Computed values

F–Rb pair (neutral atoms, isolated), spin-polarized (unrestricted), lowest state found; scalar-relativistic r2SCAN; expectation value of S² at a separation of 1 Å 0.00; expectation value of S² at a separation of 1.1 Å 0.00; expectation value of S² at a separation of 1.2 Å 0.00; expectation value of S² at a separation of 1.3 Å 0.00; expectation value of S² at a separation of 1.4 Å 0.00; expectation value of S² at a separation of 1.5 Å 0.00
non-crystalline In-Ga oxide of metal composition In:Ga = 3:1, O atom (bonded to 4 In; 3.86 Å from the defect) at interstitial H (charge -1; as a hydroxyl; nearest metals In at 2.6 Å, In at 2.6 Å, In at 2.6 Å, In at 2.8 Å and In at 3.1 Å); LAK on r2SCAN geometries (remark: such values missed their lab check; a learned potential made the glass; it may ionize in a larger cell; metals trap two of the electrons, and in HSE06 such forms are almost never as stable as charge +1; includes a lasting rearrangement of the glass); ¹⁷O C_Q 1.55 MHz
a-In–Ga–Zn–O with cation ratio In:Ga:Zn = 4:2:3, O atom (bonded to 3 In and 1 Ga; 2.65 Å from the defect) at interstitial H (charge +1; as a hydroxyl; nearest metals In at 2.7 Å, Ga at 2.7 Å, In at 2.8 Å, In at 2.8 Å and Ga at 3.2 Å); LAK on r2SCAN geometries (remark: such values missed their lab check; a learned potential made the glass); ¹⁷O C_Q -2.67 MHz
zinc monoxide, Fe substitutional on Zn, isotropic average, defect density 1e20 cm-3, +1 charge state, 5 unpaired spins, electron-phonon scattering not included; HSE06 (partly with r2SCAN force constants) + T-matrix and Boltzmann transport (remark: the same calculation in r2SCAN missed its lab check on dopants that give free carriers; the defect's scattering is probably a little low; leaves out scattering by the defect's spin or reorientation); κ$_{lat}$ at room temperature with boundary scattering (L = 20 nm) 10.4 W m⁻¹ K⁻¹; κ$_{lat}$ at room temperature with boundary scattering (L = 100 nm) 20.9 W m⁻¹ K⁻¹; κ$_{lat}$ at room temperature with boundary scattering (L = 1000 nm) 36.2 W m⁻¹ K⁻¹